[GGA-PBEsol] Zr2AuGa (P4/mmm): elastic constant C13 = 112.2 GPa, elastic constant C33 = 201.8 GPa, elastic constant C44 = 88.71 GPa, direction-averaged ω_p = 5.057 eV, free-carrier plasma energy in the ab plane = 5.644 eV, ħω_p,c = 3.606 eV
[HISS] Sr₃VPO₈ (R3m): elastic constant C13 = 62.76 GPa, elastic constant C33 = 210.2 GPa, elastic constant C44 = 38.86 GPa, Poisson's ratio (Voigt–Reuss–Hill average) = 0.305, longitudinal wave speed c_L in a polycrystal = 5.766 km/s, transverse acoustic velocity v_T in polycrystalline form = 3.054 km/s
[GGA-PBEsol] BeMg₃S₂Se₂ (R3m): elastic constant C13 = 38.44 GPa, elastic constant C33 = 111.3 GPa, elastic constant C44 = 13.82 GPa, Poisson's ratio (Voigt–Reuss–Hill average) = 0.351, longitudinal wave speed c_L in a polycrystal = 5.377 km/s, transverse acoustic velocity v_T in polycrystalline form = 2.575 km/s
[GGA-PBEsol] RbZnP (P63/mmc): elastic constant C13 = 10.41 GPa, elastic constant C33 = 56.46 GPa, elastic constant C44 = 17.13 GPa, Poisson's ratio (Voigt–Reuss–Hill average) = 0.218, longitudinal wave speed c_L in a polycrystal = 4.400 km/s, transverse acoustic velocity v_T in polycrystalline form = 2.642 km/s
[GGA-PBEsol] CsAgTe (P6̄m2): elastic constant C13 = 9.97 GPa, elastic constant C33 = 32.04 GPa, elastic constant C44 = 10.93 GPa, Poisson's ratio (Voigt–Reuss–Hill average) = 0.271, longitudinal wave speed c_L in a polycrystal = 2.863 km/s, transverse acoustic velocity v_T in polycrystalline form = 1.605 km/s
[GGA-PBEsol] CaZrP2 (R-3m): elastic constant C13 = 58.88 GPa, elastic constant C33 = 142.9 GPa, elastic constant C44 = 72.29 GPa, Poisson's ratio (Voigt–Reuss–Hill average) = 0.236, longitudinal wave speed c_L in a polycrystal = 6.421 km/s, transverse acoustic velocity v_T in polycrystalline form = 3.775 km/s
[GGA-PBEsol] Ag₂CuAl (P4mm): elastic constant C13 = 118.5 GPa, elastic constant C33 = 132.1 GPa, elastic constant C44 = 74.14 GPa, direction-averaged ω_p = 7.627 eV, free-carrier plasma energy in the ab plane = 7.822 eV, ħω_p,c = 7.221 eV
[GGA-PBEsol] CsRb₃S₂ (P4̄m2): elastic constant C13 = 10.44 GPa, elastic constant C33 = 30.12 GPa, elastic constant C44 = 5.84 GPa, Poisson's ratio (Voigt–Reuss–Hill average) = 0.313, longitudinal wave speed c_L in a polycrystal = 2.883 km/s, transverse acoustic velocity v_T in polycrystalline form = 1.504 km/s